DFT results

Measurements on Bi2O3 (P21/c) find a cohesive energy of 1735.6 kJ/mol (298 K, enthalpy of atomisation at 298.15 K). Measurements on Bi2O3 (α (bismite), P21/c) find a density of 9.371 g/cm³ (298 K, X-ray density). Within r²SCAN, bismuth oxide (P3₁, #144) is found to have a volumetric mass density of 8.91 g cm⁻³ and an E_coh per atom of 3.82 eV per atom.